Simulation summary

MnGaGe (P4/nmm, no. 129), neutral vacancy on the gallium sublattice (V_Ga), Ga-rich by r²SCAN => defect formation enthalpy ΔHf 1.10 eV
YP5O14 (C2/c, no. 15), neutral vacancy on the oxygen sublattice (V_O), site 8f at 0.15 0.45 0.82, O-rich by r²SCAN => defect formation enthalpy ΔHf 3.72 eV